formula, case, functional, remark, ⁶⁹Ga isotropic hyperfine coupling [MHz], "b(⁶⁹Ga) (axial hf term, A∥ = a + 2b) [MHz]"
GaN, "Li_Ga–Li_i center, charge 0, spin 1/2, about Cs symmetry, nucleus: Ga with 4 N at 1.93 to 1.96 Å, 1.94 Å from the atom with the most spin", DD-PBE0 on HSE06 geometries, the isotropic part lacks core polarization, -82.5, -1.43